Simulation summary

At the optB88-vdW level, the cadmium selenide CdSe (space group Fm-3m) shows a v<sub>L</sub> (polycrystal) of 3.904 km/s, a transverse elastic wave velocity in the polycrystal of 2.106 km/s and a θ<sub>D</sub> from elastic constants of 242.8 K. Experimentally, CdSe (P63mc) has a longitudinal speed of sound of 3.63 km/s, a transverse speed of sound of 1.54 km/s (single crystal, 300 K, piezoelectrically active shear mode) and a Debye temperature of 180 K. At the Stillinger-Weber (force field) level, the zinc telluride ZnTe shows a v<sub>L</sub> (polycrystal) of 3.712 km/s, a transverse elastic wave velocity in the polycrystal of 1.882 km/s and a θ<sub>D</sub> from elastic constants of 205.8 K. In the lab, it shows a longitudinal speed of sound of 3.8 km/s (298 K) and a Debye temperature of 225 K (cubic, single crystal). According to PBEsol, rock-salt PbSe (space group Fm-3m) has a v<sub>L</sub> (polycrystal) of 3.336 km/s, a transverse elastic wave velocity in the polycrystal of 1.877 km/s and a θ<sub>D</sub> from elastic constants of 203.8 K. Measurements on PbSe (Fm-3m) find a longitudinal speed of sound of 3220 m/s (NaCl type), a transverse speed of sound of 1760 m/s (NaCl type) and a Debye temperature of 156 K (0 K). According to EAM (force field), Al has a v<sub>L</sub> (polycrystal) of 6.734 km/s, a transverse elastic wave velocity in the polycrystal of 3.434 km/s and a θ<sub>D</sub> from elastic constants of 451.0 K. When it is measured, the longitudinal speed of sound is 6.4 km/s (plate (bulk) velocity), the transverse speed of sound is 3.04 km/s (approximate) and the Debye temperature is 428 K (low-temperature value). According to PBE, ZrOTe (space group P2<sub>1</sub>3) has a v<sub>L</sub> (polycrystal) of 4.806 km/s, a transverse elastic wave velocity in the polycrystal of 2.327 km/s and a θ<sub>D</sub> from elastic constants of 292.7 K. According to PET-OMat-S (machine-learned potential), AlGa<sub>5</sub>As<sub>4</sub>Sb<sub>2</sub> (space group P1) has a v<sub>L</sub> (polycrystal) of 4.525 km/s, a transverse elastic wave velocity in the polycrystal of 2.662 km/s and a θ<sub>D</sub> from elastic constants of 297.5 K. According to PBEsol, Mg<sub>2</sub>Si<sub>2</sub>AsP<sub>3</sub> (space group C2) has a v<sub>L</sub> (polycrystal) of 6.506 km/s, a transverse elastic wave velocity in the polycrystal of 3.387 km/s and a θ<sub>D</sub> from elastic constants of 407.0 K. According to PBE, the scandium indium gallium nitride Sc<sub>3</sub>InGa<sub>2</sub>N<sub>6</sub> (space group R3) has a v<sub>L</sub> (polycrystal) of 6.730 km/s, a transverse elastic wave velocity in the polycrystal of 3.437 km/s and a θ<sub>D</sub> from elastic constants of 478.2 K.